Calculations on a free-standing (110) film of 6 cation layers cut from tetragonal (P42/nmc) ZrO2 (indexed on a 3.6 × 3.6 × 5.2 Å cell, 2×1 cell, bare, held to its symmetry) with r²SCAN+rVV10 (remark: not checked against measurements; keeps its phase only while its symmetry is held) yield a surface stress σs parallel to the 10.17 Å side of the cell (+ tensile, − compressive) of -1.25 N/m, a surface stress perpendicular to the 10.17 Å cell edge (tensile positive) of 1.27 N/m and a shear surface stress along the 10.17 Å cell edge (absolute value) of 0.79 N/m.